Simulation summary

vitreous Na2Si2O5, one triplet O2 molecule, closest guest–host pair O···O at 2.21 Å, in one cell's bottleneck centred 0.59 Å from the nearest atom of the glass without the guest
functional: r2SCAN on r2SCAN+rVV10 geometries
remark: not checked against measurements; a learned potential made the glass; bonds of the glass change; the search can miss sites where the gas takes an electron or reacts; a lower path may be missing
E_a for permeation (highest transition state on the easiest route through the glass vs. the free gas): 1.52 eV
overall diffusion barrier along the optimal minimum-energy path (MEP) through the glass, referenced to the lowest-energy site: 1.29 eV

borosilicate glass (BSG) with 4 B atoms per 15 Si atoms (Si30B8O72 cell), one He atom
functional: r2SCAN on r2SCAN+rVV10 geometries
remark: not checked against measurements; the glass is a bond-switching model
median of E_TS − E_gas for permeation over 5 cells (TS: highest point of the easiest path through the glass, gas: free-gas reference state): 0.25 eV
median diffusion activation energy E_D (5 cells, maximum along the most favourable pathway through the glass, measured from the most stable site): 0.26 eV

vitreous GeO2, one H2 molecule
functional: PBE0-D3(BJ) on r2SCAN+rVV10 geometries
remark: not checked against measurements; a learned potential made the glass; in some cells one of the path's saddles is unconfirmed, so the barrier may be too low, or the top is approximate, as no saddle converged
median of E_TS − E_gas for permeation over 5 cells (TS: highest point of the easiest path through the glass, gas: free-gas reference state): 0.20 eV
median diffusion activation energy E_D (5 cells, maximum along the most favourable pathway through the glass, measured from the most stable site): 0.36 eV

vitreous Sc2O3, one triplet O2 molecule, at one cell's bottleneck, in a ring of 4 Sc and 4 O atoms, centred 1.84 Å from the nearest atom of the undisturbed glass, closest contact O to O 2.08 Å
functional: r2SCAN on r2SCAN+rVV10 geometries
remark: not checked against measurements; a learned potential made the glass; bonds of the glass change; the search can miss sites where the gas takes an electron or reacts; for the intact gas, which may also react with the glass; the gas is partly an ion, which semilocal DFT favours; some of the gas's spin passes to the glass; a lower path may be missing
E_a for permeation (highest transition state on the easiest route through the glass vs. the free gas): 4.49 eV
overall diffusion barrier along the optimal minimum-energy path (MEP) through the glass, referenced to the lowest-energy site: 2.78 eV